Calculated properties

r²SCAN+rVV10 predicts that (cyclopentadienyl)tris(dimethylamido)hafnium adsorbed on a full inhibitor layer of diethyl sulfide (bound by Et2S → C2H5S* + C2H5*; 2.7 per nm²) on clean W(110) (simulation cell cross-section 1.48 nm²) has a smallest adsorbate–inhibitor H–H separation of 2.13 Å, a height of the precursor's Hf relative to the undisturbed layer's topmost non-H atom of 2.8 Å and a q_Bader of the adsorbed molecule of 0.00 e.
HSE06 on r²SCAN geometries gives an O atom (bonded to 3 In and 1 Zn; to 3 In without the defect; 3.15 Å from the defect) at interstitial H (charge -1; as a hydroxyl; nearest metals Zn at 2.6 Å, In at 2.7 Å, In at 2.8 Å, In at 3.0 Å and Ga at 3.2 Å) in In-Ga-Zn oxide (amorphous, 2:2:1 metal atomic ratio) (remark: such values missed their lab check; a learned potential made the glass; metals trap two of the electrons, and in HSE06 such forms are almost never as stable as charge +1; includes a lasting rearrangement of the glass) an oxygen-17 quadrupolar coupling C_Q of -3.01 MHz.
PBEsol gives La3Tl5 (space group Cmcm) (r2SCAN structure, axes b < a < c) an a-axis ρ₀λ figure of merit in the constant-mean-free-path approximation of 29.5 ×10⁻¹⁶ Ω m², a ρ₀λ product along b (constant mean free path approximation) of 34.9 ×10⁻¹⁶ Ω m², a ρ₀λ product along c (constant mean free path approximation) of 26.9 ×10⁻¹⁶ Ω m² and a ρ_0λ from the directionally averaged conductivity in the constant-mean-free-path approximation of 30.1 ×10⁻¹⁶ Ω m².
HSE06 on r²SCAN geometries gives the antiphase boundary on (110) in BAs (space group F-43m) (after sliding sideways from the ideal structure, under 2% tensile biaxial strain in the plane, repeated every 30 Å) (remark: not checked against measurements) a computed bandgap narrowing of 0.304 eV, a valence band maximum relative to that of the perfect crystal of 0.021 eV, a conduction band offset relative to the perfect crystal (positive upward) of -0.284 eV and a computed band gap of the unfaulted crystal of 1.686 eV.
r²SCAN with HSE06 band edges gives the Ge_Mg defect in tetragonal magnesium fluoride (using elemental reference phases for the atomic chemical potentials) (remark: not checked against measurements) an E_form (E_F at midgap) of 6.24 eV and an equilibrium charge state for a mid-gap Fermi level of 0.00 e.
PBEsol predicts that adsorbed atomic O on the (111) surface of Ni (space group Fm-3m) (unreconstructed, with the A step (close-packed, with a square microfacet), on the vicinal (557) surface with terraces 12.0 Å wide, one O per 7.3 Å of step, with O at the step, in an hcp hollow, bonded to 2 Ni of the terrace and 1 Ni of the step's foot) has a vertical distance above the unrelaxed step edge of -0.80 Å, a lateral offset from the unrelaxed step edge toward the lower terrace of 2.95 Å and a shortest oxygen-nickel distance of 1.81 Å.
HSE06 on r²SCAN geometries gives a Zn atom (neighbours O at 1.96, 1.99, 1.99 and 2.00 Å; nearest metal Zn at 2.72 Å; 4.19 Å from the defect) at an O vacancy holding one H (charge 0; as H on metal; the missing O was bonded to 1 Ga and 3 Zn; nearest metals Zn at 1.7 Å, Zn at 1.9 Å, Zn at 2.3 Å, Ga at 2.7 Å and Zn at 3.3 Å) in amorphous Ga-Zn-O with Ga:Zn = 1:2 (remark: a learned potential made the glass; this form is never the stable one in HSE06) a s contribution to the local spin moment in the PAW sphere of 0.005 electrons, a p-orbital spin population in the atom's PAW sphere of 0.004 electrons and an on-site d spin population (PAW sphere) of 0.001 electrons.
r²SCAN on r²SCAN+rVV10 geometries predicts that a surface O atom (bonded to 3 Mo, and to Hf of the adsorbate; 0.2 Å above the adsorbate-free surface's top heavy atom; one of 2 alike) beside intact adsorbed HfI4 on Mo(110), with half a layer of O in threefold hollows (2×1) (coverage 0.89 per nm²) has an initial-state Bader charge of O (no core hole) of -1.22 e, a net Bader charge of the core-ionized oxygen atom, core-hole charge included of -0.81 e and a max–min spread in initial-state O 1s chemical shifts among like atoms of 0.20 eV.
HISS predicts that N_O in amorphous In-Ga-Zn-O (In:Ga:Zn = 2:3:1) (remark: a learned potential made the glass; not checked against measurements, and a related check on crystals missed; a single hole may be bound too weakly) has a standard deviation over sites of the effective correlation energy U of 0.72 eV.
r²SCAN gives an O atom (bonded to 2 Ga and 1 Zn; 3.52 Å from the defect) at interstitial H (charge +1; as a hydroxyl; nearest metals Zn at 2.2 Å, Zn at 2.5 Å, Zn at 2.5 Å, In at 2.7 Å and Zn at 3.1 Å) in In-Ga-Zn oxide (amorphous, 1:1:2 metal atomic ratio) (remark: such values missed their lab check; a learned potential made the glass) an oxygen-17 quadrupolar coupling C_Q of 4.54 MHz and an asymmetry parameter η of the electric field gradient tensor of 0.73.
r²SCAN on HSE06 geometries predicts that the Cl_N defect in aluminum nitride (AlN) (charge +1, spin 1/2, about Cs symmetry, nucleus: Al with 4 N at 1.85 to 1.92 Å, 4.84 Å from the atom with the most spin) has a ²⁷Al C_Q of 3.24 MHz and a Voronoi spin population of the atom of 0.010 electrons.
BEEF-vdW + harmonic transition-state theory on rescaled rev-vdW-DF2 geometries and vibrations gives inward diffusion of O at the Al-terminated Al3Ti(110) surface (1.4 O atoms/nm², from its most stable site on the surface to that up to 2.15 Å deep) (remark: not checked against measurements) a log₁₀ rate constant (s⁻¹) at 200 °C of -7.1, a log₁₀ rate constant (s⁻¹) at 300 °C of -3.6 and a log₁₀ rate constant (s⁻¹) at 400 °C of -1.1.
optB88-vdW//rev-vdW-DF2 predicts that the loss of one I atom from adsorbed RhI3 to the Al/Rh-terminated RhAl(110) surface, leaving RhI2* and I* (remark: this method puts whole depositions too far uphill) has an energy change of the surface reaction, each species adsorbed on its own of -0.22 eV.
DD-r²SCAN gives Hf_In–V_O in IGZO (InGaZnO4) (space group P2/m, No. 10) (ordered cations, In site: 6 O, ⟨d⟩ = 2.19 Å, O site: 1 Ga + 3 In, ⟨d⟩ = 2.15 Å, M = 1 μB (q = +2) and 0 μB (q = +1), metastable state for q = +1) (remark: one charge is never the lowest (negative U); the pair isn't bound at some charges) a ΔQ (+2/+1) of 4.30 amu^½ Å and a largest single-atom relaxation between charge states +2 and +1 of 0.25 Å.
r²SCAN on r²SCAN+rVV10 geometries predicts that a free-standing (100) film of 6 cation layers cut from brookite (Pbca) TiO2 (indexed on a 9.2 × 5.4 × 5.1 Å cell, with 3 HF taken up on each face per 28 Å² cell) (remark: not checked against measurements; some molecules are loosely bound and turn easily; sensitive to the arrangement of H) has a magnitude of the vacuum-level offset between the two faces of 0.01 eV.
LAK on r²SCAN geometries predicts that a Ga atom (bonded to 4 O; 2.49 Å from the defect) at an O vacancy holding two H (charge 0; as two H on metals; the missing O was bonded to 1 In and 2 Ga; nearest metals Ga at 1.8 Å, In at 2.1 Å, Ga at 2.9 Å, Ga at 3.0 Å and Ga at 3.3 Å) in amorphous In-Ga-O with In:Ga = 1:1 (remark: such values missed their lab check; a learned potential made the glass; includes a lasting rearrangement of the glass) has a nuclear quadrupole coupling constant C_Q of ⁷¹Ga of 28.6 MHz.